First-principles data

## HfNbTi2O8 (space group P-4m2)
PBE results
mean atomic volume: 11 A^3/atom